r2SCAN on HSE06 geometries run on GaAs, Hᵢ–As(Ga), charge 0, spin 1/2, about C3v symmetry, nucleus: As with 3 Ga at 2.45 to 2.46 Å and 1 As at 2.52 Å, with the most spin, mean of 3 alike (remark: this charge is never the stable one) finished: quadrupole coupling eQVzz/h of ⁷⁵As = 94.3 MHz, net spin on the atom (in its Voronoi cell) = 0.182 electrons
DD-PBE0 on HSE06 geometries run on diamond cubic Si (Fd-3m), As on Si's site next to S on Si's site, charge 0, spin 1/2, about Cs symmetry, nucleus: As with 3 Si at 2.37 Å, part of the defect, 4.01 Å from the atom with the most spin (remark: the cell is far too small for this state) finished: quadrupole coupling eQVzz/h of ⁷⁵As = -96.0 MHz, net spin on the atom (in its Voronoi cell) = 0.007 electrons
HSE06 run on wurtzite GaN (P63mc), As on N's site next to Be on Ga's site, charge 0, spin 1/2, about Cs symmetry, nucleus: As with 1 Be at 2.28 Å and 3 Ga at 2.29 to 2.30 Å, part of the defect and with the most spin finished: quadrupole coupling eQVzz/h of ⁷⁵As = 214 MHz, field-gradient asymmetry η = 0.03, net spin on the atom (in its Voronoi cell) = 0.464 electrons, net s spin on the atom (in its PAW sphere) = 0.014 electrons, net p spin on the atom (in its PAW sphere) = 0.289 electrons
HSE06 run on rutile GeO₂, As(Ge)–As(Ge), charge +1, spin 1/2, about C2v symmetry, nucleus: As with 6 O at 1.81 to 1.87 Å, part of the defect, 2.95 Å from the atom with the most spin (remark: this charge is never the stable one) finished: quadrupole coupling eQVzz/h of ⁷⁵As = 42.0 MHz, field-gradient asymmetry η = 0.60, net spin on the atom (in its Voronoi cell) = 0.016 electrons, net s spin on the atom (in its PAW sphere) = 0.014 electrons, net p spin on the atom (in its PAW sphere) = -0.001 electrons, net d spin on the atom (in its PAW sphere) = 0.003 electrons